DFT results

α-Al$_{2}$O$_{3}$, Al-site Tc (Tc$_{Al}$), net spin 1 μB at charge +3 and 2 μB at charge +2 by DD-r2SCAN (remark: such values missed their lab check) → reorganisation energy λ for q = +3, starting at the q = +2 equilibrium geometry 1.16 eV, HR factor, q = +3, starting at the q = +2 geometry 15, 1D effective phonon energy ħΩ, charge +3, +3/+2 CCD 69 meV, reorganisation energy λ for q = +2, starting at the q = +3 equilibrium geometry 1.22 eV, HR factor, q = +2, starting at the q = +3 geometry 15, 1D effective phonon energy ħΩ, charge +2, +3/+2 CCD 70 meV
ZnGaInO$_{4}$ [P2/m], Al–Li defect pair (Al$_{Ga}$–Li$_{Zn}$), with its cations ordered, net spin 2 μB at charge +1 and 1 μB at charge 0 by HISS (remark: the pair isn't bound at some charges; such values missed their lab check) → reorganisation energy λ for q = +1, starting at the q = 0 equilibrium geometry 1.12 eV, HR factor, q = +1, starting at the q = 0 geometry 32, 1D effective phonon energy ħΩ, charge +1, +1/0 CCD 31 meV, reorganisation energy λ for q = 0, starting at the q = +1 equilibrium geometry 1.42 eV, HR factor, q = 0, starting at the q = +1 geometry 37, 1D effective phonon energy ħΩ, charge 0, +1/0 CCD 34 meV
4H-SiC, As–H defect pair (As$_{Si}$–H$_{i}$), on the quasi-cubic site of Si, net spin 1 μB at charge +1 and 0 μB at charge 0, in a metastable form at charge +1 by DFT-HSE06 (remark: one charge is never the lowest (negative U); such values missed their lab check) → reorganisation energy λ for q = +1, starting at the q = 0 equilibrium geometry 0.54 eV, HR factor, q = +1, starting at the q = 0 geometry 8.1, 1D effective phonon energy ħΩ, charge +1, +1/0 CCD 61 meV, reorganisation energy λ for q = 0, starting at the q = +1 equilibrium geometry 0.62 eV, HR factor, q = 0, starting at the q = +1 geometry 8.6, 1D effective phonon energy ħΩ, charge 0, +1/0 CCD 68 meV
A-type La$_{2}$O$_{3}$, La-site Sn (Sn$_{La}$), net spin 0 μB at charge +1 and 1 μB at charge 0, in a metastable form at charge 0 by DFT-r2SCAN (remark: one charge is never the lowest (negative U); such values missed their lab check) → reorganisation energy λ for q = +1, starting at the q = 0 equilibrium geometry 1.93 eV
wurtzite GaN [P63mc], Si on Ga's site next to a vacancy of Ga, net spin 2 μB at charge 0 and 1 μB at charge -1 by DFT-HSE06 (remark: the spin is unsure; such values missed their lab check) → reorganisation energy λ for q = 0, starting at the q = -1 equilibrium geometry 0.52 eV, HR factor, q = 0, starting at the q = -1 geometry 12, 1D effective phonon energy ħΩ, charge 0, 0/-1 CCD 35 meV, reorganisation energy λ for q = -1, starting at the q = 0 equilibrium geometry 0.56 eV, HR factor, q = -1, starting at the q = 0 geometry 13, 1D effective phonon energy ħΩ, charge -1, 0/-1 CCD 38 meV
diamond cubic Si, Ge–Se defect pair (Ge$_{Si}$–Se$_{Si}$), net spin 0 μB at charge +2 and 1 μB at charge +1 by HISS (remark: such values missed their lab check) → reorganisation energy λ for q = +2, starting at the q = +1 equilibrium geometry 0.04 eV, HR factor, q = +2, starting at the q = +1 geometry 1.4, 1D effective phonon energy ħΩ, charge +2, +2/+1 CCD 26 meV, reorganisation energy λ for q = +1, starting at the q = +2 equilibrium geometry 0.03 eV, HR factor, q = +1, starting at the q = +2 geometry 1.3, 1D effective phonon energy ħΩ, charge +1, +2/+1 CCD 24 meV
MgO [Fm$\bar{3}$m], Mg-site Pd (Pd$_{Mg}$), net spin 0 μB at charge +2 and 1 μB at charge +1 by HISS (remark: such values missed their lab check) → reorganisation energy λ for q = +2, starting at the q = +1 equilibrium geometry 1.54 eV, HR factor, q = +2, starting at the q = +1 geometry 21, 1D effective phonon energy ħΩ, charge +2, +2/+1 CCD 70 meV, reorganisation energy λ for q = +1, starting at the q = +2 equilibrium geometry 1.69 eV, HR factor, q = +1, starting at the q = +2 geometry 23, 1D effective phonon energy ħΩ, charge +1, +2/+1 CCD 67 meV
β-Si$_{3}$N$_{4}$, Hf–vacancy defect pair (Hf$_{Si}$–V$_{N}$), on the N site with 3 Si neighbours at a mean 1.73 Å, net spin 1 μB at charge +2 and 0 μB at charge +1 by DD-r2SCAN (remark: one charge is never the lowest (negative U); such values missed their lab check) → reorganisation energy λ for q = +1, starting at the q = +2 equilibrium geometry 1.72 eV
rhombohedral AlLaO$_{3}$, Al-site Co (Co$_{Al}$), net spin 2 μB at charge 0 and 3 μB at charge -1, in a metastable form at charge 0 by DD-r2SCAN (remark: a lower electronic state was found; such values missed their lab check) → reorganisation energy λ for q = 0, starting at the q = -1 equilibrium geometry 1.18 eV, HR factor, q = 0, starting at the q = -1 geometry 21, 1D effective phonon energy ħΩ, charge 0, 0/-1 CCD 49 meV, reorganisation energy λ for q = -1, starting at the q = 0 equilibrium geometry 1.27 eV, HR factor, q = -1, starting at the q = 0 geometry 23, 1D effective phonon energy ħΩ, charge -1, 0/-1 CCD 50 meV
α-quartz SiO2 [P3221], Zr on Si's site next to a vacancy of O, net spin 0 μB at charge +2 and 1 μB at charge +1, in a metastable form at charge +2 by DD-r2SCAN (remark: one charge is never the lowest (negative U); such values missed their lab check) → reorganisation energy λ for q = +2, starting at the q = +1 equilibrium geometry 3.94 eV, reorganisation energy λ for q = +1, starting at the q = +2 equilibrium geometry 1.47 eV
monoclinic HfO$_{2}$ [P2$_{1}$/c], C–Si defect pair (C$_{O}$–Si$_{Hf}$), on the O site with 3 Hf neighbours at a mean 2.08 Å, net spin 1 μB at charge +3 and 0 μB at charge +2 by DFT-r2SCAN (remark: it has rearranged away from the named sites; such values missed their lab check) → reorganisation energy λ for q = +3, starting at the q = +2 equilibrium geometry 1.38 eV, HR factor, q = +3, starting at the q = +2 geometry 34, 1D effective phonon energy ħΩ, charge +3, +3/+2 CCD 36 meV, reorganisation energy λ for q = +2, starting at the q = +3 equilibrium geometry 1.30 eV, HR factor, q = +2, starting at the q = +3 geometry 31, 1D effective phonon energy ħΩ, charge +2, +3/+2 CCD 37 meV
B4 ZnO, Ag–vacancy defect pair (Ag$_{Zn}$–V$_{Zn}$), net spin 1 μB at charge 0 and 0 μB at charge -1 by DD-r2SCAN (remark: a lower electronic state was found; such values missed their lab check) → reorganisation energy λ for q = 0, starting at the q = -1 equilibrium geometry 0.81 eV, HR factor, q = 0, starting at the q = -1 geometry 24, 1D effective phonon energy ħΩ, charge 0, 0/-1 CCD 28 meV, reorganisation energy λ for q = -1, starting at the q = 0 equilibrium geometry 0.98 eV, HR factor, q = -1, starting at the q = 0 geometry 25, 1D effective phonon energy ħΩ, charge -1, 0/-1 CCD 35 meV
monoclinic Ga$_{2}$O$_{3}$, vacancy–H defect pair (V$_{Ga}$–H$_{i}$), on the Ga site with 4 O neighbours at a mean 1.84 Å, net spin 1 μB at charge -1 and 0 μB at charge -2, in a metastable form at charge -2 by DD-r2SCAN (remark: such values missed their lab check) → reorganisation energy λ for q = -1, starting at the q = -2 equilibrium geometry 1.34 eV, HR factor, q = -1, starting at the q = -2 geometry 32, 1D effective phonon energy ħΩ, charge -1, -1/-2 CCD 37 meV, reorganisation energy λ for q = -2, starting at the q = -1 equilibrium geometry 1.38 eV, HR factor, q = -2, starting at the q = -1 geometry 30, 1D effective phonon energy ħΩ, charge -2, -1/-2 CCD 41 meV
cubic Y$_{2}$O$_{3}$ [Ia$\bar{3}$], Y-site Ge (Ge$_{Y}$), on the Y site with 6 O neighbours at a mean 2.28 Å, net spin 1 μB at charge -2 and 0 μB at charge -3 by DD-r2SCAN (remark: such values missed their lab check) → reorganisation energy λ for q = -2, starting at the q = -3 equilibrium geometry 0.96 eV, HR factor, q = -2, starting at the q = -3 geometry 23, 1D effective phonon energy ħΩ, charge -2, -2/-3 CCD 35 meV, reorganisation energy λ for q = -3, starting at the q = -2 equilibrium geometry 0.93 eV, HR factor, q = -3, starting at the q = -2 geometry 23, 1D effective phonon energy ħΩ, charge -3, -2/-3 CCD 34 meV
tetragonal rutile SnO$_{2}$, O-site N (N$_{O}$), net spin 2 μB at charge +3 and 1 μB at charge +2 by DFT-r2SCAN (remark: it has rearranged away from the named sites; one charge is never the lowest (negative U); one charge would lose its carrier to a band; from an extrapolated curve; such values missed their lab check) → reorganisation energy λ for q = +3, starting at the q = +2 equilibrium geometry 1.27 eV, HR factor, q = +3, starting at the q = +2 geometry 37
diamond-cubic Ge, Bi–S defect pair (Bi$_{Ge}$–S$_{Ge}$), net spin 1 μB at charge 0 and 0 μB at charge -1 by DFT-HSE06 (remark: it has rearranged away from the named sites; one charge is never the lowest (negative U); from an extrapolated curve; such values missed their lab check) → reorganisation energy λ for q = -1, starting at the q = 0 equilibrium geometry 0.37 eV, HR factor, q = -1, starting at the q = 0 geometry 30